Calculated properties

compound  space group  theory  result
InPd6Sn  P-6m2, hexagonal  GGA-PBEsol  E_form -0.49 eV/atom
TiZr4In  P2/m  r2SCAN+SOC  DOS near EF (about ±0.4 eV) 1.195 states/eV per atom